DFT (r2SCAN) run on Sr4RhZn3 (Pmm2) finished: superconducting transition temperature for μ* = 0.10 = 0.16 K, superconducting transition temperature for μ* = 0.16 = 0.00 K
DFT (r2SCAN) run on BaPd2In3 (Cmcm) finished: superconducting transition temperature for μ* = 0.10 = 1.2 K, superconducting transition temperature for μ* = 0.16 = 0.39 K
DFT (r2SCAN) run on SrRh2P2 (I4/mmm) finished: superconducting transition temperature for μ* = 0.10 = 3.5 K, superconducting transition temperature for μ* = 0.16 = 1.4 K
DFT (r2SCAN) run on monoclinic Nb6C5 finished: superconducting transition temperature for μ* = 0.10 = 5.5 K, superconducting transition temperature for μ* = 0.16 = 1.9 K